Computed values

Ti substituting for Si at the coincidence interface of C54 TiSi2(001) with N-terminated TiN(111), one antisite atom per 1.38 nm², matched at 7:19 surface cells, rotated by 4.2°, TiN strained by -3.1% and -3.6%, with a the shortest axis and c the longest / r2SCAN meta-GGA (remark: not checked against measurements; an idealized interface, with no sites tried inside the TiN) / segregation energy from a substitutional site in bulk TiSi2 (negative if bound) (most stable site) -3.57 eV
gas-phase dissociative electron attachment e⁻ + Zr(OMe)4(SMe2) → Zr(OMe)3(SMe2)⁻ (as loosely held pieces) + OCH3 / PBE0-D3(BJ)//ωB97X-D3(BJ) (remark: not checked against measurements) / thermochemical threshold energy at 0 K 4.53 eV